First-principles data

With PET-MAD-S 1.6+D3(BJ) (machine-learned potential), we obtain for AuCuGa2Te2Se2 (C2) a bulk modulus K of 60 GPa.